Simulation summary

With PBEsol+D3(BJ), we obtain for Hg2MgTe3 [P-3m1] a formation enthalpy of -0.26 eV per atom.

With MS1, we obtain for In2Ag2Sn3 [I4/mmm] (remark: doubtful: it includes the strain energy of another functional's geometry) a formation enthalpy of 0.03 eV per atom.

With SCAN, we obtain for Ru3Te2 [R32] a formation enthalpy of 0.34 eV per atom.

With r²SCAN, we obtain for TaNb2Mn3 [I4/mmm] (I4/mmm order with 67% unlike pairs) a formation enthalpy of -0.04 eV per atom.

Calculations on PdSn5Sb4 [I4/mmm] with PET-OMat-S (machine-learned potential) yield a formation enthalpy of -0.01 eV per atom.

With PBEsol+D3(BJ), we obtain for CsKSnF6 [P312] (remark: doubtful: it relaxed to a cell whose proportions differ from the given one's by over 8%) a formation enthalpy of -2.94 eV per atom.

With HSE, we obtain for MgSc5Ni3Ag3 [Imm2] (remark: doubtful: it includes the strain energy of another functional's geometry) a formation enthalpy of -0.31 eV per atom.

With PET-OMat-S (machine-learned potential), we obtain for HfNiSi3 [Cmmm] a formation enthalpy of -0.54 eV per atom.

With HSE06+D3(BJ), we obtain for SbS2H [R3m] a formation enthalpy of 0.41 eV per atom.

With GGA-PBEsol, we obtain for Ti2BiAs [R-3m] a formation enthalpy of -0.55 eV per atom.

With r²SCAN, we obtain for CsGeO6Cl [P312] (remark: doubtful: two programs disagree under PBEsol) a formation enthalpy of -0.57 eV per atom.

Calculations on Hf2NbGe2 [P4/mbm] with revTPSS (remark: doubtful: it includes the strain energy of another functional's geometry) yield a formation enthalpy of -0.81 eV per atom.

Calculations on LaN2 [Fm-3m] with MACE-MPA-0 (machine-learned potential) yield a formation enthalpy of 0.26 eV per atom.

Calculations on Sc4Ru3Pd [I4/mmm] with revTPSS (remark: doubtful: it includes the strain energy of another functional's geometry) yield a formation enthalpy of -0.62 eV per atom.

With SevenNet-l3i5 (machine-learned potential), we obtain for ZrPt2S3Se3 [P3m1] (remark: doubtful: it includes the strain energy of another functional's geometry) a formation enthalpy of -0.69 eV per atom.

With HSE06+D3(BJ), we obtain for NbW3S4Se4 [Imm2] a formation enthalpy of -0.88 eV per atom.

With r²SCAN, we obtain for TiHfCN [P4/mmm] (remark: doubtful: two programs disagree under PBEsol) a formation enthalpy of -1.58 eV per atom.

With MS-PBEl, we obtain for Hf3GeO8 [I-42m] a formation enthalpy of -3.02 eV per atom.

With PET-OMat-S (machine-learned potential), we obtain for In3Al2Ga2Sb2As5 [Cm] a formation enthalpy of -0.23 eV per atom.

Calculations on FeSnPb [Ima2] with HSE (remark: doubtful) yield a formation enthalpy of 0.16 eV per atom.

Calculations on FeCo5Ge2 [I4/mmm] with r²SCAN (remark: doubtful) yield a formation enthalpy of -0.03 eV per atom.

With RPA@r2SCAN, we obtain for GaSeF [C2/m] a formation enthalpy of -1.54 eV per atom.

With PBEsol+D3, we obtain for Sb4Se2S3 [C2/c] (remark: doubtful: it includes the strain energy of another functional's geometry) a formation enthalpy of -0.12 eV per atom.

With r2SCAN+rVV10, we obtain for CO2 [Pbcn] (remark: doubtful: it includes the strain energy of another functional's geometry) a formation enthalpy of -1.34 eV per atom.